Calculated properties

1. diffusion of the pair of substitutional O and a vacancy on N sites along the Σ11 (113)[1-10] symmetric tilt grain boundary in rock-salt TiN: DFT (PBEsol) (remark: not checked against measurements) energy change on moving the defect from bulk TiN to the boundary (negative if energetically favourable) -0.97 eV